tetragonal AlZn2Ti5 (#139) by LDA -> DOS near E_F (about ±0.4 eV) 1.040 states/eV per atom
rhombohedral Al4Pd2RuLa (#166) by MS0 -> DOS near E_F (about ±0.4 eV) 0.394 states/eV per atom
orthorhombic ZnAg2Sr5 (#69), Y at the Sr position (9-fold site), site fraction 1/20 by r²SCAN -> DOS near E_F (about ±0.4 eV) 0.790 states/eV per atom
AuIn2 (Fm-3m), Ti substituting for In, 6.25% Ti by HISS -> DOS near E_F (about ±0.4 eV) 0.315 states/eV per atom
triclinic Co4Ir6RuMo (#2) by r²SCAN -> DOS near E_F (about ±0.4 eV) 1.005 states/eV per atom, spin polarization near the Fermi level -23.18 %, maximum atom-resolved spin moment 1.899 Bohr magnetons
Hf5CuPb3 (P63/mcm), In substituting for Pb, 1 in 12 by r²SCAN -> DOS near E_F (about ±0.4 eV) 0.692 states/eV per atom
InCuFe2Se4 (I-42m), Cd substituting for In, 1 in 4 by PBEsol -> DOS near E_F (about ±0.4 eV) 0.677 states/eV per atom, total magnetization of the cell 0.001 Bohr magnetons, maximum atom-resolved spin moment 2.870 Bohr magnetons
monoclinic PdTa2S6 (#12) by optB88-vdW -> DOS near E_F (about ±0.4 eV) 0.136 states/eV per atom
trigonal In3AuCo (#156) by BLYP -> DOS near E_F (about ±0.4 eV) 0.416 states/eV per atom
monoclinic Cu3Ni4Co (#10), neutral N in an interstitial position, calculated in a cell of 32 atoms by HSE06 -> DOS near E_F (about ±0.4 eV) 0.227 states/eV per atom, maximum atom-resolved spin moment 2.187 Bohr magnetons
monoclinic Re2Mo2S5TeSe2 (#6) by r²SCAN+D3(BJ) -> DOS near E_F (about ±0.4 eV) 0.420 states/eV per atom, energy relative to the composition-weighted average of Mo2Re2S5Te3 and Mo2Re2S5Se3 in their Pm forms 12.14 meV atom⁻¹
rhombohedral CuCo7 (#166), Ga at the Co position (site 4 of 4), Ga doping level: 14.3% by LDA -> DOS near E_F (about ±0.4 eV) 1.060 states/eV per atom, spin polarization near the Fermi level -55.16 %, total magnetization of the cell 9.338 Bohr magnetons, maximum atom-resolved spin moment 1.627 Bohr magnetons
tetragonal RhMo2Ti2 (#139) by HSE12s -> DOS near E_F (about ±0.4 eV) 0.323 states/eV per atom
hexagonal Ga3RuZr2 (#194) by PBEsol -> DOS near E_F (about ±0.4 eV) 0.725 states/eV per atom
tetragonal Au4MgSr2Ge3 (#115), Ni at the Au position (site 1 of 3), site fraction 1/16 by HISS -> DOS near E_F (about ±0.4 eV) 0.322 states/eV per atom
monoclinic Sn2NiCu3Ag2 (#6), neutral Ag vacancy (next to 2 Ag, 4 Cu, 2 Ni and 4 Sn), calculated in a cell of 32 atoms by r²SCAN+rVV10 -> DOS near E_F (about ±0.4 eV) 0.372 states/eV per atom